Calculated properties

DFT (LDA) predicts that perovskite GdScO3 ((111) film at 0% biaxial strain, space group Pnma, pseudocubic axes a ≤ b ≤ c) (remark: the same calculation in PBEsol on the r2SCAN+rVV10 structure missed its lab check; functionals give different space groups) has an ion-clamped dielectric constant in the a direction of 4.67, an ε$_∞$ along b of 4.96 and an ε$_∞$ (E ∥ c) of 4.96.
r2SCAN+rVV10 predicts that a neutral Si atom on As's site in bare c(4×4)β-reconstructed GaAs(001) surface (1.28 nm² cell) (remark: this method missed its lab check) has a segregation energy from the eighth atomic layer to the top atomic layer (negative if favourable) of -0.85 eV, a segregation energy from the eighth atomic layer to the second atomic layer (a fourfold site next to two anions) (negative if favourable) of -0.72 eV, a segregation energy from the eighth atomic layer to the second atomic layer (a threefold site next to one anion) (negative if favourable) of -0.31 eV, a segregation energy from the eighth atomic layer to the fourth atomic layer (negative if favourable) of -0.03 eV and an energy of segregation from the 8th to the 6th atomic layer (negative when favoured) of 0.03 eV.
rev-vdW-DF2 gives the dissociation of adsorbed CH$_3$CH$_2$OH into adsorbed CH$_3$CH$_2$O and H on CH$_3$-precovered Ru(0001) (5.9 CH$_3$ per nm²) (1.02 nm² cell) (remark: this method missed its lab check on clean surfaces' barriers; it binds differently on the clean surface) a ΔE$_{TS}$ relative to the clean surface (gas-phase reference for both) of 0.32 eV.
rev-vdW-DF2//r2SCAN+rVV10 predicts that the reaction O-H* + SiH(NMe2)3 → O-SiH(NMe2)2* + HNMe2 (first ligand exchange) on Ge(100)-(2×1), with one OH and one H on each dimer, and every OH on the same side of the row (1.28 nm² cell) (remark: r2SCAN+rVV10 missed its lab check on barriers) has a ΔE‡ (from the adsorbed state) of 0.59 eV, a transition-state energy relative to the separated reactants of -0.20 eV, a ΔE‡_rev (adsorbed products) of 0.81 eV and an overall barrier height, largest energy difference between any state and a later, higher one, counting desorption of 0.59 eV.
HISS gives Si substituting for As near the interface of Al$_2$O$_3$ with As-terminated In$_{0.5}$Ga$_{0.5}$As(001) (3.8 Å into the In0.5Ga0.5As from interface 1, the upper As-terminated (001) face of In0.5Ga0.5As against Al2O3) (remark: one site in one model; shallow levels aren't counted) a charge state with the lowest formation energy at every Fermi level in the In$_{0.5}$Ga$_{0.5}$As gap of -1 e.
HSE06 ΔSCF on r2SCAN+rVV10 geometries predicts that a C atom (bonded to H and 2 C; one of 3 alike) of intact adsorbed pyridine on β-Ga$_2$O$_3$ (010) surface without adsorbates (coverage 0.73 per nm²) (remark: its lab check passed, but had no case like this; the surface is metastable, as it has a lower form) has a C 1s core-level binding energy (CLBE, from the surface's pre-adsorption vacuum level, aligned to one measured peak) of 291.63 eV.
HSE06 on r2SCAN geometries predicts that the recoil ejection of O from the surface of bare ($\bar{1}$11)-oriented monoclinic ZrO$_2$ surface (kick 50° from the outward normal at a random open azimuth to the O atom, which has 2 O-Zr bonds to the surface and is outermost, 1.33 nm² cell at 0 K) (remark: not checked against measurements) has an unrelaxed removal energy of neutral O (all atoms fixed) of 9.18 eV.
G0W0@ωB97X-D3(BJ)//ωB97X-D3(BJ) gives gaseous Cu(NEtMe) (name: (ethylmethylamido)copper) (remark: not checked against measurements) a binding energy of occupied level 1, counted from the highest, with levels of like energy grouped of 7.0 eV, a binding energy of occupied level 2, counted from the highest, with levels of like energy grouped of 8.8 eV, a binding energy of occupied level 3, counted from the highest, with levels of like energy grouped of 10.1 eV, a binding energy of occupied level 4, counted from the highest, with levels of like energy grouped of 10.3 eV, a binding energy of occupied level 5, counted from the highest, with levels of like energy grouped of 11.2 eV and a binding energy of occupied level 6, counted from the highest, with levels of like energy grouped of 11.9 eV.
DFT-r2SCAN gives interstitial Ag in Zn4SeS3 (space group P-43m) (an ordered alloy) a nearest-neighbour Ag–S distance, charge state -1 of 2.50 Å.
DFT-r2SCAN predicts that the Tc$_{\mathrm{Al}}$ defect in wurtzite aluminium nitride (space group P6$_3$mc, No. 186) (net spin 2 μB at charge +2 and 1 μB at charge +1) (remark: such values missed their lab check) has a Franck–Condon relaxation energy in charge state +2 after a vertical transition from charge state +1 of 0.66 eV, a mean number of phonons emitted (Huang–Rhys factor) on relaxing in charge state +2 from the charge +1 geometry of 13, an effective phonon energy at charge +2, +2/+1 configuration coordinate of 40 meV, a Franck–Condon relaxation energy in charge state +1 after a vertical transition from charge state +2 of 0.66 eV, a mean number of phonons emitted (Huang–Rhys factor) on relaxing in charge state +1 from the charge +2 geometry of 13 and an effective phonon energy at charge +1, +2/+1 configuration coordinate of 40 meV.
r2SCAN+rVV10 gives the reaction N-H* + Ta(OEt)5 → N-Ta(OEt)4* + EtOH (first ligand exchange) on β-Si$_3$N$_4$(0001) (NH$_2$: 6.0/nm², NH: 6.0/nm²) (1.50 nm² cell) a theoretical E$_{gap}$ (thin slab, incl. surface states, before reaction) of 3.70 eV, a theoretical electronic gap of the thin slab model with its surface states in the TS structure of 3.08 eV and a theoretical post-reaction bandgap of the thin slab with surface states included and any volatile product desorbed of 3.56 eV.
ωB97X-D3(BJ) gives the gas-phase oxidative-addition pathway from Pt(CH$_3$)$_2$(CO)$_2$ + CH$_3$CH$_2$I to Pt(C$_2$H$_5$)(CH$_3$)$_2$I(CO)$_2$ an entropy change of the reaction at 298 K and 1 bar of -183.5 J/(mol K) and a reaction zero-point energy change ΔE$_{ZPE}$ of 7.6 kJ/mol.
r2SCAN+rVV10 on r2SCAN geometries predicts that an interstitial Rh solute atom in hydrogen-containing amorphous silicon nitride (SiN:H, 20% H) (charge +1, mean over cells) (remark: not checked against measurements; the glass is a bond-switching model; a saddle is unconfirmed; a lower path may be missing) has an energy barrier to migrate 10 Å from the most stable site of 2.82 eV.
r2SCAN on HSE06 geometries gives the O$_{\mathrm{N}}$–v$_{\mathrm{N}}$ pair in wurtzite gallium(III) nitride (charge +1, spin 1/2, about Cs symmetry, nucleus: N with 4 Ga at 1.94 to 1.95 Å, 3.73 Å from the atom with the most spin, mean of 2 alike) an e²Qq/h (¹⁴N) of 0.39 MHz and a Voronoi spin population of the atom of 0.033 electrons.
LAK with a full core hole on r2SCAN geometries predicts that an O atom (neighbours Zn at 1.87 Å (which has 4 O), Ga at 1.90 Å (3 O), In at 2.04 Å (5 O); 3.27 Å from the defect) at an O vacancy (charge 0; the missing O was bonded to 2 Ga and 1 Zn; nearest metals Zn at 1.6 Å, Ga at 1.7 Å, Ga at 2.3 Å, Ga at 2.8 Å and Zn at 3.7 Å) in amorphous InGaZnO_x (In/Ga/Zn molar ratio 1/2/1) (1 eV broadening, energy scale calibrated to ZnO's measured peak) (remark: not checked against measurements; a learned potential made the glass) has an oxygen K-edge photoabsorption cross section at peak 1 of 3 of 0.90 Mb, an oxygen K-edge photoabsorption cross section at peak 2 of 3 of 0.77 Mb and an absolute height of the 3rd of 3 oxygen K-edge absorption peaks of 0.43 Mb.
transition-state theory with Eckart tunneling on PW6B95-D3(BJ)//ωB97X-D3(BJ) predicts that the gas-phase protolysis Mo(CH2CHCH2)Cp(CO)2 + HBr → MoCpBr(CO)2 + CH3CHCH2 (remark: the same calculation in ωB97M-V missed its lab check on rates) has a base-10 logarithm of the limiting high-pressure rate constant k$_∞$ in cm³ molecule⁻¹ s⁻¹ at 100 °C of -21.7, a base-10 logarithm of the limiting high-pressure rate constant k$_∞$ in cm³ molecule⁻¹ s⁻¹ at 200 °C of -20.0, a base-10 logarithm of the limiting high-pressure rate constant k$_∞$ in cm³ molecule⁻¹ s⁻¹ at 300 °C of -18.8 and a base-10 logarithm of the limiting high-pressure rate constant k$_∞$ in cm³ molecule⁻¹ s⁻¹ at 400 °C of -18.0.
optB88-vdW//rev-vdW-DF2 gives the reaction SiIN(C(CH3)(NCH3))(CH3)* → Me-amd* + SiI* on Sc/Si-terminated ScSi(010) (axes c < a < b) (Me-amd: N,N'-dimethylacetamidinate) (remark: the same calculation in rev-vdW-DF2 missed its lab check; the path may rise further; the barrier may be far too high, as the path may not begin at the reactant's lowest pose; only an estimate, as no saddle converged; further bonds break past the saddle) a barrier height from the adsorbed reactant to the transition state of 1.08 eV.
PBEsol ΔSCF on r2SCAN+rVV10 geometries predicts that an F atom (bonded to C; one of 6 alike) of intact adsorbed hexafluoroacetylacetone (enol) on pristine Ta(110) (coverage 0.81 per nm²) (remark: its lab check passed, but had no case like this) has a F 1s core-level binding energy relative to E$_F$ (calibrated against one experimental peak) of 687.67 eV.
transition-state theory with Eckart tunneling on r2SCAN-D4//ωB97X-D3(BJ) gives the gas-phase protolysis Ga(C2H5)3 + PH3 → Ga(C2H5)2(PH2) + C2H6 (remark: the same calculation in ωB97M-V missed its lab check on rates) a base-10 logarithm of the limiting high-pressure rate constant k$_∞$ in cm³ molecule⁻¹ s⁻¹ at 100 °C of -23.9, a base-10 logarithm of the limiting high-pressure rate constant k$_∞$ in cm³ molecule⁻¹ s⁻¹ at 200 °C of -21.8, a base-10 logarithm of the limiting high-pressure rate constant k$_∞$ in cm³ molecule⁻¹ s⁻¹ at 300 °C of -20.3 and a base-10 logarithm of the limiting high-pressure rate constant k$_∞$ in cm³ molecule⁻¹ s⁻¹ at 400 °C of -19.3.
harmonic transition-state theory on rev-vdW-DF2 gives the reaction Si3H8* + Cl* → SiH3SiH2SiH2* + HCl* on Si-terminated IrSi(011) (axes b < a < c) precovered with 7.6 Cl per nm² (1.57 nm² cell) (remark: this method missed its lab check on clean surfaces' barriers; the layer rearranges into a higher form than its reference, and a lower one may exist; may be too fast, as any rise to the separated fragments isn't counted) a log10 of the forward rate constant in s⁻¹ at 200 °C, per site at unit coverages of -3.7, a log10 of the forward rate constant in s⁻¹ at 300 °C, per site at unit coverages of -1.2 and a log10 of the forward rate constant in s⁻¹ at 400 °C, per site at unit coverages of 0.5.
RPBE gives O diffusion along the coincidence interface of Cu(111) with O-terminated α-quartz SiO2(0001) (matched at 4:1 surface cells, rotated by 0°, SiO2 strained by 2.8% and 2.8%) (remark: the same calculation in r2SCAN missed its lab check; an idealized interface) a sum of migration energy along [$\bar{1}$01] and any defect formation energy of 0.89 eV.
rev-vdW-DF2//r2SCAN+rVV10 predicts that the reaction NH* → N* + H* (decomposition of an adsorbed fragment; the group's H moves to a surface Ge atom that is bonded to its site) bridging neighbouring atoms of two dimers in one row (Si and Si) on otherwise adsorbate-free Si$_{0.5}$Ge$_{0.5}$(001) 2×1 surface, epitaxially strained to Si (−2.0%) (2.36 nm² cell) (remark: r2SCAN+rVV10 missed its lab check on barriers; one random arrangement of the alloy; the surface rearranged as it relaxed) has an activation barrier of 1.95 eV and a reverse barrier height E$_b$,rev of 1.18 eV.
HISS predicts that a two-Si-coordinated N dangling bond with extra H near the interface of Si$_3$N$_4$ and the polar faces of Al$_{0.25}$Ga$_{0.75}$N (3.3 Å into the amorphous Si3N4 from interface 1, the metal face, (0001), of Al0.25Ga0.75N against Si3N4) (remark: one site in one model; the defect moves or rebonds away from this site; a lower structure may be missing; not checked against measurements) has a passivation energy ΔE$_{pass}$ w.r.t. molecular H$_2$ at E$_F$ − E$_{VBM}$ = E$_g$/2 in Al$_{0.25}$Ga$_{0.75}$N (< 0 if exothermic) of -1.58 eV.
r2SCAN on r2SCAN+rVV10 geometries predicts that an O atom (in HORu; bonded to H and Ru; accepting an H bond from O) of the adsorbed product of the step O-Ru(EtCp)* + H2O + H2O → O-Ru(OH)* + EtCpH + H2O (earlier: Ru(EtCp)(dmpd) binds at O-H and loses dmpd as Hdmpd; dmpd = 2,4-dimethylpentadienyl) on hydroxylated α-cristobalite SiO$_2$(101) (single silanols, 4.9 OH/nm²) (coverage 0.61 per nm²) (remark: the product may have lower forms) has a Bader charge on O in the ground state of -1.20 e, a net Bader charge of the core-ionized oxygen atom, core-hole charge included of -0.74 e, a ground-state μ$_{spin}$(O) of 0.13 μ_B, an O local magnetic moment (spin part, with core hole) of 0.03 μ_B and a number of electrons gained by the adsorbate on core-hole formation from Bader analysis, which overestimates the charge transfer of 0.30.